DFT results

| compound | space group | theory | result |
|---|---|---|---|
| RaAl₂O(BO₃)₂ | R32 | r²SCAN | electron eff. mass (ab plane) 0.53 m₀; me*[001] 0.49 m₀ |
| Cs₂InTiCl₆ | Immm | r2SCAN+U+rVV10 | total magnetic moment per atom 0.00 μB per atom |